DFT results

Mg4MnN4 in P-1 by r²SCAN -> mean Bader atomic volume of magnesium 5.2 Å^3, mean Bader atomic volume of manganese 9.2 Å^3, mean Bader atomic volume of nitrogen 18.1 Å^3
Ag₂Pd₃Sb₂ in #166 by r²SCAN -> mean Bader atomic volume of palladium 17.0 Å^3, mean Bader atomic volume of silver 18.0 Å^3, mean Bader atomic volume of antimony 20.4 Å^3
Ni₁₄FeMn in #123 by r²SCAN -> mean Bader atomic volume of manganese 9.8 Å^3, mean Bader atomic volume of iron 10.1 Å^3, mean Bader atomic volume of nickel 10.9 Å^3
Ni3Co2Se8 in C2/m by r²SCAN -> mean Bader atomic volume of nickel 10.6 Å^3, mean Bader atomic volume of cobalt 10.1 Å^3, mean Bader atomic volume of selenium 22.3 Å^3